crystal & space group & system & functional & outward relaxation of surface Na atoms relative to the slab center [Å] \\
\hline
orthorhombic Na$_3$AlP$_2$ & #72 & (010) surface, Na termination above P & DFT-r2SCAN & -0.16 \\